[HSE06 on r2SCAN geometries] silicon carbide (SiC) (No. 186), Cr_Si at a 90° Si-core Shockley partial on the (0001) basal plane, 4H polytype, Burgers vector 1/3⟨1-100⟩, line along ⟨11-20⟩, glide plane (0001), core structure: glide set, with the single-period reconstruction, one defect per 12.3 Å of line (remark: the same calculation in r2SCAN missed its lab check in Si): dislocation binding energy for a Fermi level 0.76 eV above the valence band maximum, positive if attractive = 1.54 eV, dislocation binding energy for a Fermi level 2.61 eV above the valence band maximum, positive if attractive = 1.65 eV